Computed values

Within hybrid DFT (HSE06), Ti2MoAu in Ama2 is found to have a computed electronic band gap of 0.00 eV.